Simulation summary

With PBEsol, we obtain for In(Al) in rock-salt AlN (substituted fraction x = 1/16) a length of lattice vector a of 4.094 Å, an average distance from the impurity site to the 6 nearest atoms of 2.159 Å and a relative variation of the volume per atom of 3.692 %.

Calculations on ZnTiAs2S8 in C2 with r2SCAN+D3(BJ) yield a length of lattice vector a of 10.93 Å, a cell length b of 8.038 Å, a unit-cell parameter c of 6.100 Å, a ρ of 3.220 g/cm³, an avg. NN distance r_NN of 2.197 Å and an angle between the a and c axes of the conventional cell of 90.85 °.

Calculations on ordered Ge0.625Si0.375 in P1 with PBEsol yield a length of lattice vector a of 3.952 Å, a cell length b of 6.837 Å and a unit-cell parameter c of 6.843 Å.

As measured, GaAs (F-43m) has a = 5.65 Å (unstrained). Calculations on zinc-blende GaAs in F-43m with r2SCAN yield a length of lattice vector a of 5.670 Å.

With PBEsol, we obtain for Ni substituting for Cu in CuBi2 in I4/mcm (1 in 8) a length of lattice vector a of 7.060 Å, a unit-cell parameter c of 5.587 Å, an average distance from the impurity site to the 10 nearest atoms of 2.901 Å and a relative variation of the volume per atom of -0.687 %.

With PBE, we obtain for Hf2Zr2C3N in C2/m (+0.8% biaxial strain in the (10-10) plane, indexed on the ordered cell) a length of lattice vector a of 5.681 Å, a cell length b of 3.320 Å and a unit-cell parameter c of 10.98 Å.

Calculations on ordered In0.5Al0.5P0.5As0.5 in P3m1 with PBEsol yield a length of lattice vector a of 4.077 Å, a unit-cell parameter c of 6.691 Å, a ρ of 4.272 g/cm³, an avg. NN distance r_NN of 2.436 Å and a shortest nearest-neighbor distance of 2.370 Å.

Calculations on In(Ge) in LaMn2Ge2 in I4/mmm (substituted fraction x = 1/10) with PBEsol yield a length of lattice vector a of 4.029 Å, a unit-cell parameter c of 11.01 Å, an average distance from the impurity site to the 4 nearest atoms of 2.580 Å and a relative variation of the volume per atom of 2.314 %.